We ran DFT (r2SCAN) on Bi substituting for Sn (site 2 of 3) in Sn3Ge3Se5Te (P3m1) (sublattice concentration 1/9) and found that its a-axis lattice constant is 4.075 Å, its cell parameter along the c axis is 22.23 Å, its ⟨d⟩ from the doped site to its 6 NNs is 3.140 Å and its lattice volume change on a per-atom basis is -0.346 %.
When the (10-10) surface of Be3N2 (P63/mmc) (7.4 Å film) is calculated with N12-SX, the electron affinity is 1.59 eV.
We ran DFT (r2SCAN) on MoCuAl4 (P4/mmm) and found that its a-axis lattice constant is 3.949 Å and its cell parameter along the c axis is 6.544 Å.
We ran SevenNet-0+D3(BJ) (machine-learned potential) on a neutral Bi vacancy defect in Sr2Bi2O5 (P2_1/c) (36-atom supercell, referenced to the pure elements) and found that its defect formation enthalpy ΔH_f is 5.02 eV.